First-principles data

Task: estimate the r²SCAN result for Al2Fe3Si4 [Cmcm, #63].
Answer: E_form of the lowest-energy stoichiometric antisite pair 0.39 eV

Q: What does r2SCAN+rVV10 give for InTlS2-III?
A: The E_form of the lowest-energy stoichiometric antisite pair is 1.98 eV.

Q: What does r2SCAN+rVV10 give for HgMg2Te3 [Cc, #9]?
A: The E_form of the lowest-energy stoichiometric antisite pair is -0.02 eV.

Task: estimate the r²SCAN result for In2Pt [Fm-3m, #225].
Answer: E_form of the lowest-energy stoichiometric antisite pair 2.59 eV

Task: estimate the r²SCAN result for FeTaB [P-62m, #189].
Answer: E_form of the lowest-energy stoichiometric antisite pair 3.52 eV

Task: estimate the r²SCAN result for Co21Re2B6 [Fm-3m, #225].
Answer: E_form of the lowest-energy stoichiometric antisite pair 0.77 eV

Q: What does r2SCAN+rVV10 give for CaY2Te4 [C2/m] (elements: metals)?
A: The E_form of the lowest-energy stoichiometric antisite pair is 0.40 eV.

Task: estimate the r²SCAN result for MgBa2As2 [Ibam, #72] (elements: metals) (remark: another defect is cheaper).
Answer: E_form of the lowest-energy stoichiometric antisite pair 2.89 eV

Task: estimate the r2SCAN+rVV10 result for Bi4ZnLa2 [P-4m2, #115] (remark: another defect is cheaper).
Answer: E_form of the lowest-energy stoichiometric antisite pair 2.39 eV

Task: estimate the r²SCAN result for BeSr2P2 [Cmc21, #36].
Answer: E_form of the lowest-energy stoichiometric antisite pair 2.28 eV

Task: estimate the r²SCAN result for Sr5InAl5 [P-6m2].
Answer: E_form of the lowest-energy stoichiometric antisite pair 0.51 eV

Q: What does r²SCAN give for RhTiAs [Pnma, #62]?
A: The E_form of the lowest-energy stoichiometric antisite pair is 2.27 eV.

Q: What does r²SCAN give for AlIr7 [Fm-3m, #225]?
A: The E_form of the lowest-energy stoichiometric antisite pair is 0.73 eV.

Task: estimate the r²SCAN result for Ga2ScTh2 [P4/mbm, #127].
Answer: E_form of the lowest-energy stoichiometric antisite pair 0.80 eV

Task: estimate the r²SCAN result for Co6Si2B [P-62m, #189].
Answer: E_form of the lowest-energy stoichiometric antisite pair 1.35 eV

Q: What does r²SCAN give for wurtzite-derived Mg2SbN3?
A: The E_form of the lowest-energy stoichiometric antisite pair is 2.55 eV.

Task: estimate the r²SCAN result for Au3Ca2 [Immm, #71].
Answer: E_form of the lowest-energy stoichiometric antisite pair 1.57 eV

Task: estimate the r²SCAN result for Mn2BaSi2 [I4/mmm, #139] (elements: metals).
Answer: E_form of the lowest-energy stoichiometric antisite pair 2.31 eV

Q: What does r2SCAN+rVV10 give for CuAg2SbSe4 [I-42m, #121]?
A: The E_form of the lowest-energy stoichiometric antisite pair is -0.08 eV.

Task: estimate the HSE06 result for chalcopyrite AlCuSe2.
Answer: E_form of the lowest-energy stoichiometric antisite pair 1.34 eV

Q: What does r²SCAN give for Co5Mn2SiB2 [P4/mbm, #127]?
A: The E_form of the lowest-energy stoichiometric antisite pair is 0.89 eV.

Q: What does HSE06 give for Pa3LiO8 [C2, #5] (elements: metals)?
A: The E_form of the lowest-energy stoichiometric antisite pair is 0.64 eV.

Q: What does r2SCAN+rVV10 give for BeAg2GeSe4 [I-4, #82]?
A: The E_form of the lowest-energy stoichiometric antisite pair is 0.85 eV.

Q: What does r2SCAN+rVV10 give for HfPbS3 [Pnma, #62]?
A: The E_form of the lowest-energy stoichiometric antisite pair is 2.43 eV.